Calculated properties

At the PBE level, Ta₂CN in P3m1 (-1% (0001) biaxial strain) shows a volume of 13.5 Å³ per atom.